Calculated properties

With Stillinger-Weber (force field), we obtain for CdHg4Te5 in No. 119 a min. optical phonon freq. at Γ (imag. as negative) of 30.51 1/cm.
Calculations on double perovskite Ca2AlNbO6 with PBEsol yield a min. optical phonon freq. at Γ (imag. as negative) of 121.8 1/cm.